Computed values

Q: What does PBEsol give for a substitutional chromium impurity (Cr_Si) in diamond cubic Si in No. 227 (charge state 0, 2 unpaired spins) (remark: from a small supercell, whose images affect the defect strongly)?
A: The distance from Cr to Si (the 4 nearest Si) is 2.37 Å and the stretching force constant between Cr and Si (the 4 nearest Si) is 7.7 eV/Å².

Q: What does PBE0-D3(BJ)/SMD//B3LYP-D4 with no outer waters give for the aqueous conversion of [Y(HO2)(OH)(H2O)5]⁺ (distorted dodecahedral, singlet, ligand bound by 1 O and 1 OH, protonated at coordinated O) to [Y(HO2)(OH)(H2O)4]⁺ (pentagonal bipyramidal, singlet, ligand bound by 1 O and 1 OH, protonated at coordinated O) (balanced by liquid water; ligand, in any protonation state: peroxide) (remark: not checked against measurements)?
A: The standard Gibbs energy change at 25 °C is -7.9 kJ/mol.

Task: estimate the PBE0-D3(BJ) result for the gas-phase reaction Nb(tBu)F4 → NbF4 + tBu.
Answer: Nb-C distance to the leaving ligand in the reactant 2.151 Å, total Wiberg-Mayer bond order to the leaving ligand 0.84, relaxed force constant of the bond that breaks 176 N/m, Bader charge on the leaving ligand in the reactant -0.21 e and electronic dissociation energy to unrelaxed fragments 285 kJ/mol

Task: estimate the r2SCAN+rVV10//rev-vdW-DF2 result for CH3CH(CH3)NC(CH3)NC(CH2)CH3* → CH3CH(CH3)NC(CH3)NC(CH)CH3* + H* on Al/Ni-terminated NiAl(110) (remark: the same calculation in rev-vdW-DF2 missed its lab check).
Answer: activation barrier from the adsorbed reactant 0.76 eV

Q: What does RPBE give for interstitial Si in CaSi in Cmcm (remark: not checked against measurements)?
A: The effective formation energy (stoichiometric crystal at 300 °C) is 2.35 eV.

Task: estimate the r2SCAN+rVV10 result for N,N-dimethylaniline adsorbed on amorphous Al2O3 film surface with an areal OH density of 7.2/nm² (surface cell area 1.11 nm²) (remark: not checked against measurements; one patch of a glass that a learned potential made; the slab has a lower form).
Answer: molecular adsorption energy (negative if bound) -1.40 eV

Task: estimate the HSE06 on r2SCAN geometries result for an In atom (bonded to 5 O; 3.85 Å from the defect) at an O vacancy (charge 0; the missing O was bonded to 3 In and 1 Zn; nearest metals Zn at 1.7 Å, In at 2.1 Å, In at 2.1 Å, In at 2.6 Å and In at 3.5 Å) in amorphous In-Ga-Zn-O (In:Ga:Zn = 2:1:1) (remark: such values missed their lab check, which had only other elements; a learned potential made the glass; the sign means little, as η is near 1).
Answer: quadrupole coupling C_Q of ¹¹⁵In 180 MHz

Q: What does RPBE//rev-vdW-DF2 give for the dissociation of adsorbed C2H5 to adsorbed CH3 and CH2 on N-terminated ε-TaN(10-11)?
A: The activation barrier from the adsorbed reactant is 1.28 eV.

Q: What does B3LYP-D4/C-PCM give for the GeH2(OH)-TeGeH3 + H2O2 reaction in water (Ge–Te bond oxidation, cluster model of GeTe) (stepwise oxidation mechanism, 3 additional explicit waters, etchant concentration 1 mol/L) (remark: this method missed its lab check; B3LYP-D4 and ωB97M-V disagree, so the saddle may be misplaced)?
A: The Gibbs energy rise at 25 °C (between the two points that set ωB97M-V's barrier) is 74.2 kJ/mol.

Task: estimate the RPBE//rev-vdW-DF2 result for NO on Ir(111) (remark: the same calculation in rev-vdW-DF2 missed its lab check).
Answer: adsorption energy (negative if bound) -1.55 eV and formation energy (against NH3(g), H2O(g) and H2(g)) 2.55 eV

Q: What does r2SCAN + Boltzmann transport with a constant relaxation time give for YPt2 in Fd-3m (r2SCAN structure) (remark: this method missed its lab check on Hall coefficients for a constant mean free path)?
A: The ordinary weak-field Hall coefficient at 295 K (negative if electron-like) is 7.96 ×10⁻¹⁰ m³/C.

Task: estimate the rev-vdW-DF2 result for Al(CH3)3Cl* + RuCl(CO)3* → Ru(CH3)Cl(CO)3* + Al(CH3)2Cl* on Ru(0001) (remark: this method puts whole depositions too far uphill; a bond is so stretched that an adsorbate may be little more than its pieces).
Answer: reaction energy (each species adsorbed separately) 0.96 eV

Task: estimate the scalar-relativistic PBE0 result for the Al + Pb system (two neutral atoms in free space) (lowest state found, head-on (180° c.m. scattering), c.m. energies) (remark: not checked against measurements).
Answer: distance of closest approach (at 300 eV) 0.826 Å, distance of closest approach (at 1000 eV) 0.579 Å and distance of closest approach (at 3000 eV) 0.4019 Å

Q: What does HSE06 give for Ni on Si's site in 4H-SiC in P63mc (on the hexagonal site of Si, net spin 3 μB at charge -1 and 2 μB at charge -2) (remark: from an extrapolated curve; such barriers missed their lab check, and real ones can be far lower)?
A: The classical capture barrier from the configuration-coordinate curves (electron capture at charge -1) is 0.27 eV.

Q: What does HSE06 (partly with r2SCAN force constants) + T-matrix and Boltzmann transport give for a substitutional zinc impurity (Zn_C) in C in No. 227 (q = +1, 2S = 3, no scattering by free electrons or holes) (remark: the same calculation in r2SCAN missed its lab check on dopants that give free carriers; leaves out scattering by the defect's spin or reorientation; from a small supercell, whose images affect the defect strongly)?
A: The lattice thermal conductivity at 300 K (1e17 defects/cm³) is 2590 W/(m K), the lattice thermal conductivity at 300 K (1e18 defects/cm³) is 2430 W/(m K), the lattice thermal conductivity at 300 K (1e19 defects/cm³) is 1740 W/(m K) and the lattice thermal conductivity at 300 K (1e20 defects/cm³) is 643 W/(m K).

Task: estimate the r2SCAN+rVV10 result for the etch step (*N)2(*NH)SiF + HF(g) → (*N)2SiF2···*NH2 (HF adding across the Si-N back bond (to *NH); biaxially strained by +2%) on β-Si3N4(0001) slab capped with 6.0 NH2/nm² and 6.0 NH/nm² (cell area 1.56 nm²).
Answer: length of the new Si-F bond in the product 1.71 Å and length of the new N-H bond in the product 1.03 Å

Q: What does r2SCAN give for an O atom (bonded to 2 In and 1 Ga; 3.80 Å from the defect) at an O vacancy (charge 0; the missing O was bonded to 2 In and 1 Ga; nearest metals Ga at 1.7 Å, In at 2.0 Å, In at 2.5 Å, Zn at 2.9 Å and In at 3.0 Å) in amorphous InGaZnO4 (cooled at 270 K/ps) (remark: such values missed their lab check; a learned potential made the glass)?
A: The quadrupole coupling C_Q of ¹⁷O is 3.05 MHz and the field-gradient asymmetry η is 0.74.

Task: estimate the PBEsol result for the band of the bend of NH bonded to Al and N (one mode per cell) at the reacting site after the step N2H4(g) → N2H3* + H* (at two bonded surface atoms (bare Al and bare N)) on clean AlN(10-10) (1.2 nm² cell) (remark: the product may have lower forms).
Answer: harmonic wavenumber 1376 cm-1

Task: estimate the r2SCAN+rVV10 result for tetragonal (P42/nmc) Hf0.5Zr0.5O2 with Mg on 3.12% of the cation sites and compensating vacancies on 1.56% of the O sites (clamped to the polar phase's (111) plane at +3% biaxial strain, in its own lowest orientation, one quasi-random Zr16Hf15MgO63 cell) (remark: the tetragonal cell is distorted, and is tetragonal only on average).
Answer: effective coordination number of Mg 4.6, mean bond length of Mg 2.052 Å, effective coordination number of Hf 6.4, mean bond length of Hf 2.129 Å, effective coordination number of Zr 6.3 and mean bond length of Zr 2.144 Å

Q: What does r2SCAN ΔSCF give for a carbon atom occupying a sulfur lattice site (C_S) in 2H-WS2 (2H polytype, at the measured lattice, charge 0, atom: S with 3 W at 2.39 to 2.41 Å, 4.0 Å from the defect) (remark: such values missed their lab check, which had only other elements)?
A: The core-level S 2p binding-energy shift (relative to the perfect crystal) is -0.09 eV, the initial-state part of the S 2p shift (relative to the perfect crystal) is -0.08 eV and the final-state (screening) part of the S 2p shift (relative to the perfect crystal) is -0.01 eV.

Task: estimate the r2SCAN+rVV10 result for the initially bare MgO(100) surface at HF coverage of 11.4 nm⁻² (1.41 nm² supercell) (remark: a rebuilt layer, which a real surface needn't reach).
Answer: highest occupied level of the slab's upper half (relative to vacuum) -6.00 eV and lowest unoccupied level of the slab's upper half (relative to vacuum) -1.03 eV

Task: estimate the HSE06 result for Sn6NiLu2 in No. 65 (r²SCAN meta-GGA geometry, axes labelled b, c, a from longest to shortest).
Answer: mean Fermi velocity 9.68 ×10⁵ m/s

Task: estimate the PBEsol result for asymmetric high-angle grain boundary in bcc Mo, Σ33 (-2 -13 5)/(-3 -3 2), 33.6°, with interstitial C impurity (number 48 of 76 candidate sites, most stable first, ranked by a machine-learned force field, solute areal density 0.72 nm⁻²) (remark: not checked against measurements).
Answer: segregation energy from its most stable site in bulk Mo (negative if bound) -0.65 eV

Q: What does r2SCAN give for a Ga atom (bonded to 4 O; 2.79 Å from the defect) at interstitial H (charge +1; as a hydroxyl; nearest metals Ga at 2.3 Å, Ga at 2.4 Å, Zn at 2.4 Å, Ga at 2.7 Å and Ga at 2.8 Å) in amorphous oxide of Ga and Zn in the atomic ratio 5:1 (remark: such values missed their lab check; a learned potential made the glass; the sign means little, as η is near 1)?
A: The quadrupole coupling C_Q of ⁷¹Ga is -19.6 MHz and the field-gradient asymmetry η is 0.99.

Q: What does RPBE on r2SCAN geometries give for Au replacing Nb at the coherent twin interface with (112) twin plane in Nb in No. 229 (translated along the interface relative to the ideal geometry) (remark: not checked against measurements)?
A: The segregation energy (on the site nearest the fault plane, negative if bound) is -0.023 eV.

Task: estimate the HSE06 + Boltzmann transport with a constant mean free path result for Al3Zr3C5 in No. 194 (r2SCAN-relaxed structure) (remark: not checked against measurements).
Answer: transverse orbital magnetoresistance Δρ/ρ (averaged over three axes, with field times mean free path at 100 T nm) 0.76 %, transverse orbital magnetoresistance Δρ/ρ (averaged over three axes, with field times mean free path at 1000 T nm) 46 %, longitudinal orbital magnetoresistance Δρ/ρ (averaged over three axes, with field times mean free path at 100 T nm) 0.017 % and longitudinal orbital magnetoresistance Δρ/ρ (averaged over three axes, with field times mean free path at 1000 T nm) 0.66 %

Q: What does r2SCAN+rVV10 give for a freestanding HfO2 membrane with (001) faces and 6 cation layers, derived from the tetragonal P42/nmc polymorph (indexed with a = 3.6 Å, b = 3.6 Å, c = 5.2 Å, (1×2) surface cell, unpassivated) (remark: this method missed its lab check; it may have no barrier to the lower form; only metastable)?
A: The change from the bulk in the spacing between cation layers 1 and 2 (counted from the surface, mean of both faces) is 1.8 %, the change from the bulk in the spacing between cation layers 2 and 3 (counted from the surface, mean of both faces) is 1.0 % and the change from the bulk in the spacing between cation layers 3 and 4 (counted from the surface, mean of both faces) is 0.7 %.

Q: What does r2SCAN-D4/SMD//B3LYP-D4 give for aqueous Al-N scission with HCl as the etching species (Al(OH)2(H2O)-NHAl(OH)2(H2O) cluster for AlN) (3 more waters included explicitly, 1 mol dm⁻³ etchant with its components already associated, metal first takes up the new ligand) (remark: this method missed its lab check; the metal has fewer neighbors than in many solids, so may react far more easily than its film; the metal may hold too few waters; ωB97M-V's barriers on metals are below measured ones; forms with a further bridge, which can be much lower, were left out)?
A: The Gibbs energy barrier at 25 °C (largest rise from the reactants or any minimum reached first) is 55.6 kJ/mol and the log10 of the Eyring rate per bond in s⁻¹ (25 °C, 1 mol/L of preassociated etchant) is 3.1.

Task: estimate the r2SCAN with half a core hole result for an O atom (neighbours Zn at 1.92 Å (which has 4 O), Zn at 1.97 Å (4 O), Zn at 1.98 Å (4 O), Zn at 1.99 Å (4 O)) in amorphous In-Ga-Zn-O (In:Ga:Zn = 1:1:4) (non-defective cell, melt-quench realization 2, spectrum broadened by 1 eV, photon energies calibrated using the experimental ZnO peak) (remark: such values missed their lab check; a learned potential made the glass).
Answer: onset of the O K-edge absorption (where the cross-section reaches 0.25 Mb) 532.21 eV, centroid of the O K-edge absorption (over 528 to 548 eV) 538.98 eV, peak energy of the O K-edge absorption (1st of 3 peaks) 536.6 eV, peak energy of the O K-edge absorption (2nd of 3 peaks) 538.7 eV and peak energy of the O K-edge absorption (3rd of 3 peaks) 542.3 eV

Task: estimate the rev-vdW-DF2 result for CN-covered Al/Sc-terminated Al3Sc(111) (supercell area of 1.16 nm²) (remark: not checked against measurements; the surface itself rearranges).
Answer: mean formation energy per adsorbate (0.9 per nm², against CH4(g), NH3(g) and H2(g)) 1.83 eV and mean formation energy per adsorbate (5.2 per nm², against CH4(g), NH3(g) and H2(g)) 2.11 eV

Task: estimate the transition-state theory on r2SCAN+rVV10 result for MoO2Cl2 adsorbed on a full inhibitor layer of pinacolborane (bound by HBpin + H* → BC6H12O2* + H2; 2.8 per nm²) on amorphous SiO2 film surface with an areal OH density of 4.1/nm² (surface cell area 1.45 nm², p = 10 Pa) (remark: not checked against measurements; one patch of a glass that a learned potential made; the reference layer relaxed to a lower form; the slab has a lower form; with estimated vibrations).
Answer: log10 of the equilibrium fractional coverage by the intact molecule, ignoring reactions (400 °C) -9.9

Q: What does r2SCAN give for As migration by the interstitial mechanism in zinc-blende GaP in F-43m (path: the lowest for long-range travel, charge -1) (remark: not checked against measurements)?
A: The migration barrier is 1.06 eV.